{"formula": "tetragonal Co₅Ni₄", "sg": "I4/mmm", "xc": "optPBE-vdW", "cell spin magnetic moment [μB]": 31.44, "maximum atom-resolved spin moment [μB]": 1.648}
{"formula": "CoTeBr", "sg": "Cm", "case": "I substituting for Te, 1 in 12", "xc": "r2SCAN", "cell spin magnetic moment [μB]": 5, "maximum atom-resolved spin moment [μB]": 2.239}
{"formula": "rhombohedral SnS₂", "sg": "R3̄m", "case": "Ag(Sn) defect (site 1 of 2), substituted fraction x = 1/12", "xc": "MVS", "remark": "doubtful: the moment doesn't fit the electron count, so bands are partly filled on this k-mesh", "cell spin magnetic moment [μB]": 0.790, "maximum atom-resolved spin moment [μB]": 0.132}
{"formula": "Ga5N2PAs2", "sg": "Cm", "case": "neutral As vacancy (site 2 of 2), 30-atom cell", "xc": "r²SCAN+D3(BJ)", "remark": "doubtful: the moment doesn't fit the electron count, so bands are partly filled on this k-mesh", "cell spin magnetic moment [μB]": 0.812, "maximum atom-resolved spin moment [μB]": 0.148}
{"formula": "monoclinic In₂AlP₃", "sg": "C2", "case": "Ru(In) defect (site 2 of 3), substituted fraction x = 1/16", "xc": "LDA", "remark": "doubtful", "cell spin magnetic moment [μB]": 0.499, "maximum atom-resolved spin moment [μB]": 0.242}
{"formula": "trigonal Ca₃Al₃Si₂NbO₁₄", "sg": "P321", "case": "Pb(Al) defect, substituted fraction x = 1/6", "xc": "LDA", "cell spin magnetic moment [μB]": 0.995, "maximum atom-resolved spin moment [μB]": 0.251}
{"formula": "RbKFe2Se4", "sg": "C2", "case": "Ni substituting for Fe (site 2 of 2), 1 in 8", "xc": "r²SCAN+rVV10", "cell spin magnetic moment [μB]": 2, "maximum atom-resolved spin moment [μB]": 3.388}
{"formula": "rhombohedral MgSc₂MoO₆", "sg": "R3", "case": "V(Mo)⁰ defect, calculated in a cell of 40 atoms", "xc": "TM", "cell spin magnetic moment [μB]": 2, "maximum atom-resolved spin moment [μB]": 0.545}
{"formula": "monoclinic WAlO₄", "sg": "C2/m", "case": "P(O) defect (site 1 of 3), 12.5% P doping", "xc": "PBEsol", "cell spin magnetic moment [μB]": 0.973, "maximum atom-resolved spin moment [μB]": 0.161}
{"formula": "Mg3Cd2Zn3O8", "sg": "P3m1", "case": "neutral Zn vacancy (site 2 of 3), 48-atom cell", "xc": "vdW-DF2", "remark": "doubtful: the moment doesn't fit the electron count, so bands are partly filled on this k-mesh", "cell spin magnetic moment [μB]": 1.585, "maximum atom-resolved spin moment [μB]": 0.294}
{"formula": "cubic VPt₃", "sg": "Pm3̄m", "case": "Nb(Pt) defect, substituted fraction x = 1/24", "xc": "PBEsol", "remark": "doubtful", "cell spin magnetic moment [μB]": 10.11}
{"formula": "tetragonal InGaAl₂N₄", "sg": "I4̄2m", "case": "V(Al)⁰ defect, calculated in a cell of 32 atoms", "xc": "TASK", "cell spin magnetic moment [μB]": 1, "maximum atom-resolved spin moment [μB]": 0.213}